Computed values

According to HSE06, Mn at an interstitial site in tetragonal barium titanium oxide (remark: the perfect host is probably unstable at 0 K; this charge state isn't settled) has a distance from the Mn atom to its nearest neighbour, O (charge +3) of 1.85 Å and a distance from the Mn atom to its nearest neighbour, O (charge +2) of 1.89 Å.